Computed values

r²SCAN+rVV10 gives RaCaAs2 (P-6m2) an interband transition threshold of 1.61 eV, an opaque-surface solar absorptance α_sol of 73 %, a daylight transmittance of a 10 nm film of 58 %, a spectral width of the hyperbolic regime of 0.00 eV and an absorptive part ε_2 of the interband dielectric function averaged from 800 to 2500 nm of 0.69.